Simulation summary

Crystal, System, Theory, Remark, Tension-positive in-plane stress of the strain-matched bulk in the direction of the 5.01 Å cell edge [GPa], Tension-positive in-plane stress of the strain-matched bulk at right angles to the 5.01 Å cell edge [GPa], "Absolute value of the bulk shear stress τxy at the film's strain (x along the 5.01 Å lattice vector, z along the film normal) [GPa]"
free-standing (110) slab of tetragonal (P42/nmc) ZrO2 with 6 cation layers, "hkl for a 3.6 × 3.6 × 5.2 Å cell, ε_biax = -1.5%, bare", r²SCAN+rVV10, not checked against measurements, -8.00, -5.96, 0.00